Calculated properties

We ran optB86b-vdW on K2ZnI2F2 (I4/mmm) and found that its average volume per atom is 24.4 Å3/atom.

When KTi3NbO9 (Pmn2_1) is calculated with DFT-r2SCAN, the formation energy from the elements is -3.12 eV atom⁻¹.

When NbRe2 (P-3m1) is calculated with DFT-r2SCAN, the charge-current spin polarization Pj (majority spin positive) is 0.0 %, the lowest plasma frequency ωp along any direction is 8.12 eV, the highest Drude plasma frequency along any direction is 8.17 eV, the average resistivity–mean free path product is 5.9 10⁻¹⁶ Ω m², the ρλ along the best axis is 5.8 10⁻¹⁶ Ω m² and the highest ρλ among the transport axes is 6.0 10⁻¹⁶ Ω m².

When Hf2CuSb3 (P-4m2) is calculated with DFT-r2SCAN, the r2SCAN resistivity of a square wire of width 8 nm at 300 K is 52.1 μΩ-cm.

We ran DFT-HSE06 on Ba6HfTi5O18 (Amm2) and found that its computed Eg is 3.90 eV.

When ZnBe2Br6 (Pmm2) is calculated with r2SCAN+rVV10 (remark: without LO-TO splitting), the highest optical phonon frequency at Γ is 559 cm⁻¹.

When BiOAt (P4/nmm) is calculated with r2SCAN+rVV10, the electron effective mass for density of states calculations is 0.47 m0, the electron effective mass in the lightest direction is 0.15 m0, the largest principal value of the conduction-band effective mass tensor is 3.13 m0, the energy separation to the next conduction band at the CBM is 1.27 eV, the hole density-of-states effective mass is 3.03 m0 and the smallest principal effective mass of holes is 0.36 m0.

We ran DFT-r2SCAN on SrCdIn (Pnma) and found that its hyperbolic window width ΔE is 0.00 eV, its metric chroma (C*) is 7, its L* is 81, its a* is 1, its b* (yellowness/blueness) is 7 and its smallest principal value of ħω_p is 3.04 eV.

We ran DFT-r2SCAN on CaB2O4(I) and found that its ρ is 2.71 g/cc, its signed distance to the hull of all other phases (positive above) is 22 meV atom⁻¹ and its cohesive energy per atom is 6.60 eV atom⁻¹. Experimentally, it has a density of 2.7 g/cm³ (orthorhombic).

We ran PBEsol with the coupling to phonons on δ′-Ti2N and found that its Sommerfeld coefficient is 3.64 mJ/(mol K²).

We ran DFT-r2SCAN on ThCoC (P4_2/mmc) and found that its maximum atomic magnetic moment μ_max is 0.84 μ_B, its magnetic polarization J is 0.00 T, its abs(P(EF)) is 0.0 % and its energy by which FM order is favored over the best competing order is -14 meV per magnetic atom.

We ran DFT-r2SCAN on Pd7Ag4Ge6 (Im-3m) and found that its average volume per atom is 16.2 Å3/atom.

We ran DFT-PBEsol on M'-ErTaO4 and found that its thermal pressure coefficient at 300 K (PBEsol) is 3.75 MPa/K.

We ran DFT-r2SCAN on BaPbLaF7 (Imm2) and found that its formation energy from the elements is -3.79 eV atom⁻¹.

When PbThTe (P4/nmm) is calculated with DFT-PBEsol, the formation energy from the elements is -0.85 eV atom⁻¹.

When SnTaO3F (Cc) is calculated with DFT-r2SCAN, the average volume per atom is 14.4 Å3/atom.

When Mg4In3N (P-3m1) is calculated with phonons alone in r2SCAN, at 300 K, the electron MFP at 300 K from r²SCAN is 9.7 nm.

When SnS (P2_1/m) is calculated with r2SCAN+rVV10, the lowest zone-centre optical mode frequency is 50 cm⁻¹ and the maximum zone-center phonon frequency with LO-TO splitting is 280 cm⁻¹.

We ran r2SCAN, of the electrons alone, at long wavelengths on CaMgOsH6 (F-43m) and found that its refractive index n is 2.136 and its n_max − n_min is 0.000.

When Li2Ba2CeO5 (C2/m) is calculated with Boltzmann equation in r2SCAN, the κl,avg at T = 300 K (r²SCAN) is 3.64 W m-1 K-1.

We ran DFT-r2SCAN on YInS2 (R-3m) and found that its computed minimum direct energy gap is 2.30 eV.

We ran DFT-HSE06 on HgGa4As4Se (R3m) and found that its computed Eg is 0.99 eV.

When Li2Sm2CuAs3 (P6_3mc) is calculated with DFT-r2SCAN, the ρ is 6.01 g/cc and the signed distance to the hull of all other phases (positive above) is 25 meV atom⁻¹.

We ran DFT-HSE06 on K3LiTi2O6 (C2/m) and found that its computed Eg is 4.88 eV.